{"compound": "dissociation of SiI3CH3* into SiI2CH3* and I* on the Si-terminated HfSi(210) surface (lattice parameters b < c < a)", "method": "rev-vdW-DF2", "remark": "this method missed its lab check; an adsorbate has partly split; it probably has a faster way to split; no saddle was found on the path; the top lies below the separated reactants or products", "maximum energy along the proposed reaction path, relative to the adsorbed reactant [eV]": -0.04}
{"compound": "Al(CH3)F* dissociation into AlF* and CH3* on Rh(100)", "method": "r²SCAN+rVV10//rev-vdW-DF2", "remark": "the same calculation in rev-vdW-DF2 missed its lab check; no saddle was found on the path", "maximum energy along the proposed reaction path, relative to the adsorbed reactant [eV]": 0.00}
{"compound": "splitting of SiI2CH2CHCH2* into CH2CHCH2* + SiI2* on the mixed cobalt/silicon-terminated CoSi2(110) surface", "method": "RPBE//rev-vdW-DF2", "remark": "no saddle, and the path may rise further", "maximum energy along the proposed reaction path, relative to the adsorbed reactant [eV]": 0.87}
{"compound": "surface reaction RuO4_ads → RuO3_ads + O_ads on Ru(10-15) with 8.9 × 10¹⁴ cm⁻² of preadsorbed NH", "system": "1.35 nm² surface supercell", "method": "RPBE//rev-vdW-DF2", "remark": "the layer rearranges into a higher form than its reference, and a lower one may exist; no saddle, as the path falls straight to the products; further bonds break past the saddle", "maximum energy along the proposed reaction path, relative to the adsorbed reactant [eV]": 0.51, "apparent barrier along the proposed path, referenced to the gas-phase reactant [eV]": -1.68}
{"compound": "Ir(CH2CHCH2)3* → Ir(CH2CHCH2)2* + CH2CHCH2* on NH-precovered Ir(111) (5.6 NH/nm²)", "system": "1.61 nm² surface supercell", "method": "r²SCAN+rVV10//rev-vdW-DF2", "remark": "the same calculation in rev-vdW-DF2 missed its lab check on clean surfaces' barriers; the layer has a lower arrangement that the search missed; the search may have missed a lower arrangement of the layer; no saddle, and the path may rise further", "maximum energy along the proposed reaction path, relative to the adsorbed reactant [eV]": 0.56}
{"compound": "reaction Al(Me-amd)(CH3)2* → Al(CH3)2* + Me-amd* on Al/Cu-terminated η2-CuAl(001) (axes b < c < a)", "system": "Me-amd: N,N'-dimethylacetamidinate", "method": "rev-vdW-DF2", "remark": "this method missed its lab check; no saddle was found on the path", "maximum energy along the proposed reaction path, relative to the adsorbed reactant [eV]": 0.32, "apparent barrier along the proposed path, referenced to the gas-phase reactant [eV]": -1.59}
{"compound": "the reaction Al(C2H5)2Cl* → Al(C2H5)Cl* + C2H5* on Al-terminated D023-ZrAl3(110)", "method": "optB88-vdW//rev-vdW-DF2", "remark": "the same calculation in rev-vdW-DF2 missed its lab check; no saddle was found on the path", "maximum energy along the proposed reaction path, relative to the adsorbed reactant [eV]": 0.01, "apparent barrier along the proposed path, referenced to the gas-phase reactant [eV]": -1.61}
{"compound": "the reaction CO* → C* + O* on Mo(321) precovered with 9.0 CO per nm²", "system": "1.11 nm² cell", "method": "optB88-vdW//rev-vdW-DF2", "remark": "the same calculation in rev-vdW-DF2 missed its lab check on clean surfaces' barriers; the surface itself rearranges; the layer rearranges into a lower form than its reference; the layer has a lower arrangement that the search missed; counts from the reactant's rearranged layer; the search may have missed a lower arrangement of the layer; no saddle was found on the path", "maximum energy along the proposed reaction path, relative to the adsorbed reactant [eV]": 0.00}
{"compound": "the reaction cyclo[C(CH3)(NCH3)N(CH3)SiH2]* → cyclo[C(CH3)(NCH3)N(CH3)SiH]* + H* on Ni/Si-terminated NiSi(010) (axes b < a < c)", "method": "optB88-vdW//rev-vdW-DF2", "remark": "the same calculation in rev-vdW-DF2 missed its lab check; a bond is so stretched that an adsorbate may be little more than its pieces; no saddle, as the path falls straight to the products", "maximum energy along the proposed reaction path, relative to the adsorbed reactant [eV]": 0.01}
{"compound": "loss of one H atom from adsorbed CH3CHCH to the Si/Ti-terminated Ti5Si3(0001) surface, leaving CH3CCH* and H*", "method": "optB88-vdW//rev-vdW-DF2", "remark": "the same calculation in rev-vdW-DF2 missed its lab check; the program warned about an electronic state; no saddle, as the path falls straight to the products", "maximum energy along the proposed reaction path, relative to the adsorbed reactant [eV]": 0.02}
{"compound": "SiH3CH3* → SiH2CH3* + H* step on Si-terminated NbSi2(10-12) at a CH3O precoverage of 7.8 nm⁻²", "system": "1.53 nm² surface supercell", "method": "RPBE//rev-vdW-DF2", "remark": "the surface itself rearranges; an adsorbed state may be short-lived; the layer rearranges into a higher form than its reference, and a lower one may exist; the barrier may be far too high, as the top wasn't joined to the reactant; no saddle, as the path falls straight to the products; the reactant is unbound in this method, so this means little", "maximum energy along the proposed reaction path, relative to the adsorbed reactant [eV]": 2.13}
{"compound": "cleavage of one Br atom from adsorbed SiBr2 to form SiBr* and Br* on the Sc/Si termination of ScSi(010) (axes chosen so that c < a < b)", "method": "optB88-vdW//rev-vdW-DF2", "remark": "the same calculation in rev-vdW-DF2 missed its lab check; no saddle was found on the path", "maximum energy along the proposed reaction path, relative to the adsorbed reactant [eV]": 0.00, "apparent barrier along the proposed path, referenced to the gas-phase reactant [eV]": -3.47}